{"formula": "WMoC", "sg": "P21/c", "xc": "PET-MAD-S 1.6 (machine-learned potential)", "remark": "without LO-TO splitting", "ω_max(Γ) [1/cm]": 685}
{"formula": "ruthenium cobalt silicide RuCoSi2", "sg": "P4/mmm, tetragonal", "xc": "PBE", "remark": "without LO-TO splitting", "ω_max(Γ) [1/cm]": 448}
{"formula": "FePt2Ni4 intermetallic", "sg": "R-3m, rhombohedral", "xc": "SevenNet-l3i5 (machine-learned potential)", "remark": "without LO-TO splitting", "ω_max(Γ) [1/cm]": 279}
{"formula": "MnFePtNi intermetallic", "sg": "R3m, rhombohedral", "xc": "MACE-MPA-0 (machine-learned potential)", "remark": "not the ground state; without LO-TO splitting", "ω_max(Γ) [1/cm]": 253}
{"formula": "MoNi intermetallic", "sg": "P4/nmm, tetragonal", "xc": "PET-OMat-S (machine-learned potential)", "remark": "without LO-TO splitting", "ω_max(Γ) [1/cm]": 226}
{"formula": "indium copper oxide InCu3O2", "sg": "P2, monoclinic", "xc": "MACE-MPA-0+D3(BJ) (machine-learned potential)", "remark": "without LO-TO splitting", "ω_max(Γ) [1/cm]": 642}
{"formula": "titanium nickel silicide TiNiSi2", "sg": "Pmmn, orthorhombic", "xc": "PET-OMat-S (machine-learned potential)", "remark": "without LO-TO splitting", "ω_max(Γ) [1/cm]": 408}
{"formula": "mercury gallium aluminum oxide HgGaAlO4", "sg": "R3m, rhombohedral", "xc": "PBEsol", "remark": "without LO-TO splitting", "ω_max(Γ) [1/cm]": 670}
{"formula": "ScSbSe2Te", "sg": "R3m, rhombohedral", "xc": "PBE+D3(BJ)", "remark": "without LO-TO splitting", "ω_max(Γ) [1/cm]": 254}
{"formula": "In3Ga3Se2Te4", "sg": "Cm, monoclinic", "xc": "PET-OMat-S+D3(BJ) (machine-learned potential)", "remark": "without LO-TO splitting", "ω_max(Γ) [1/cm]": 267}
{"formula": "Zr2SnSiO8", "sg": "I-4m2, tetragonal", "xc": "rigid-ion Morse (force field)", "remark": "without LO-TO splitting", "ω_max(Γ) [1/cm]": 1026}
{"formula": "ScTaGe4", "sg": "F222", "xc": "SevenNet-l3i5 (machine-learned potential)", "remark": "without LO-TO splitting", "ω_max(Γ) [1/cm]": 298}